4-layer GaSe slab in the AbbA/CaaC/AbbA/BaaB stacking order, bottom-up stacking notation, uppercase anions; rev-vdW-DF2 (remark: not checked against measurements; sensitive to the choice of valence shells); interplanar spacing across the van der Waals gap between layers 1 and 2 from the bottom: 3.210 Å; interplanar spacing across the van der Waals gap between layers 2 and 3 from the bottom: 3.206 Å; interplanar spacing across the van der Waals gap between layers 3 and 4 from the bottom: 3.240 Å
3-layer stack of α-In2Se3-type Ga2Se3 (fourfold side up) in AcBbA BaCcB CbAaC stacking, bottom-up stacking notation, uppercase anions; DFT-LDA (remark: not checked against measurements; rough, as the gap is nearly or fully closed); interplanar spacing across the van der Waals gap between layers 1 and 2 from the bottom: 3.070 Å; interplanar spacing across the van der Waals gap between layers 2 and 3 from the bottom: 3.066 Å